DFT results

monoclinic Pr3Si2O7Cl3 (P2_1, No. 4), evaluated at temperature T = 300 K | r2SCAN meta-GGA | lattice contribution to the thermal conductivity: 1.4 W/(m K) | kL (no isotope scattering): 1.4 W/(m K) | lattice thermal conductivity at a grain size of 100 nm: 1.2 W/(m K) | lattice component of thermal diffusivity: 0.73 mm²/s | heat capacity at constant volume (Cv): 1.97 MJ/(m³ K) | Cv-weighted anharmonic phonon linewidth as % of frequency: 2.8
rhombohedral ordered SrTe0.25S0.75 (R-3m, No. 166), evaluated at temperature T = 600 K | r2SCAN+rVV10 | a-axis lattice thermal conductivity: 2.4 W/(m K) | lattice contribution to the b-axis thermal conductivity: 2.4 W/(m K) | lattice part of the thermal conductivity along c: 2.3 W/(m K)
triclinic Mn2FeGaO6 (P1, No. 1), evaluated at temperature T = 600 K | r2SCAN+U | a-axis lattice thermal conductivity: 3.8 W/(m K) | lattice contribution to the b-axis thermal conductivity: 3.8 W/(m K) | lattice part of the thermal conductivity along c: 4.2 W/(m K)
orthorhombic BaCu3O4 (Cmmm, No. 65), evaluated at temperature T = 600 K | r2SCAN meta-GGA | a-axis lattice thermal conductivity: 3.8 W/(m K) | lattice contribution to the b-axis thermal conductivity: 3.4 W/(m K) | lattice part of the thermal conductivity along c: 1.3 W/(m K)
monoclinic SiS2 (P2_1/c, No. 14), evaluated at temperature T = 300 K | r2SCAN+rVV10 | a-axis lattice thermal conductivity: 1.5 W/(m K) | lattice contribution to the b-axis thermal conductivity: 4.8 W/(m K) | lattice part of the thermal conductivity along c: 8.1 W/(m K)
orthorhombic As2O5, evaluated at temperature T = 300 K | r2SCAN meta-GGA | a-axis lattice thermal conductivity: 8.5 W/(m K) | lattice contribution to the b-axis thermal conductivity: 2.3 W/(m K) | lattice part of the thermal conductivity along c: 3.1 W/(m K)
orthorhombic Ir2Si (Pnma, No. 62), evaluated at temperature T = 600 K | r2SCAN meta-GGA (remark: metallic, and in good metals electrons carry most of the heat; by r2SCAN, their part is 16 W/(m K) at 300 K; the lattice part leaves out scattering by electrons, so may be too high) | a-axis lattice thermal conductivity: 2.9 W/(m K) | lattice contribution to the b-axis thermal conductivity: 3.7 W/(m K) | lattice part of the thermal conductivity along c: 2.0 W/(m K)
tetragonal RbGa3 (I-4m2, No. 119), evaluated at temperature T = 300 K | r2SCAN meta-GGA | lattice contribution to the thermal conductivity: 1.5 W/(m K) | kL (no isotope scattering): 1.5 W/(m K) | lattice thermal conductivity at a grain size of 100 nm: 1.1 W/(m K) | lattice component of thermal diffusivity: 0.94 mm²/s | heat capacity at constant volume (Cv): 1.62 MJ/(m³ K) | Cv-weighted anharmonic phonon linewidth as % of frequency: 2.1
orthorhombic GaTeCl (Pnnm, No. 58), evaluated at temperature T = 300 K | r2SCAN+rVV10 | lattice contribution to the thermal conductivity: 2.2 W/(m K) | kL (no isotope scattering): 2.2 W/(m K) | lattice thermal conductivity at a grain size of 100 nm: 1.6 W/(m K) | lattice component of thermal diffusivity: 1.6 mm²/s | heat capacity at constant volume (Cv): 1.37 MJ/(m³ K) | Cv-weighted anharmonic phonon linewidth as % of frequency: 1.7
Mg14NiMnO16 (Pmmm), at 600 K | r2SCAN+U | a-axis lattice thermal conductivity: 14 W/(m K) | lattice contribution to the b-axis thermal conductivity: 15 W/(m K) | lattice part of the thermal conductivity along c: 13 W/(m K)
tetragonal SrCaCu2F8 (I-4, No. 82), evaluated at temperature T = 300 K | r2SCAN meta-GGA | lattice contribution to the thermal conductivity: 1.9 W/(m K) | kL (no isotope scattering): 1.9 W/(m K) | lattice thermal conductivity at a grain size of 100 nm: 1.7 W/(m K) | lattice component of thermal diffusivity: 0.70 mm²/s | heat capacity at constant volume (Cv): 2.68 MJ/(m³ K) | Cv-weighted anharmonic phonon linewidth as % of frequency: 6.8
hexagonal LaBr3, evaluated at temperature T = 300 K | r2SCAN+rVV10 | lattice contribution to the thermal conductivity: 1.7 W/(m K) | kL (no isotope scattering): 1.8 W/(m K) | lattice thermal conductivity at a grain size of 100 nm: 1.4 W/(m K) | lattice component of thermal diffusivity: 1.3 mm²/s | heat capacity at constant volume (Cv): 1.30 MJ/(m³ K) | Cv-weighted anharmonic phonon linewidth as % of frequency: 2.3
hexagonal La2O2S (P-3m1, No. 164), evaluated at temperature T = 600 K | r2SCAN meta-GGA | lattice contribution to the thermal conductivity: 5.0 W/(m K) | kL (no isotope scattering): 5.0 W/(m K) | lattice thermal conductivity at a grain size of 100 nm: 3.5 W/(m K) | lattice component of thermal diffusivity: 2.5 mm²/s | heat capacity at constant volume (Cv): 2.02 MJ/(m³ K) | Cv-weighted anharmonic phonon linewidth as % of frequency: 3.9
orthorhombic NaCdPO4 (Pnma, No. 62), evaluated at temperature T = 300 K | r2SCAN meta-GGA | lattice contribution to the thermal conductivity: 2.7 W/(m K) | kL (no isotope scattering): 2.7 W/(m K) | lattice thermal conductivity at a grain size of 100 nm: 2.1 W/(m K) | lattice component of thermal diffusivity: 1.1 mm²/s | heat capacity at constant volume (Cv): 2.32 MJ/(m³ K) | Cv-weighted anharmonic phonon linewidth as % of frequency: 3.5
arsenopyrite-type RuAsS, evaluated at temperature T = 300 K | r2SCAN meta-GGA | a-axis lattice thermal conductivity: 33 W/(m K) | lattice contribution to the b-axis thermal conductivity: 29 W/(m K) | lattice part of the thermal conductivity along c: 34 W/(m K)
monoclinic WSb2O6 (P2_1, No. 4), evaluated at temperature T = 300 K | r2SCAN meta-GGA | lattice contribution to the thermal conductivity: 2.3 W/(m K) | kL (no isotope scattering): 2.3 W/(m K) | lattice thermal conductivity at a grain size of 100 nm: 1.9 W/(m K) | lattice component of thermal diffusivity: 1.0 mm²/s | heat capacity at constant volume (Cv): 2.25 MJ/(m³ K) | Cv-weighted anharmonic phonon linewidth as % of frequency: 2.5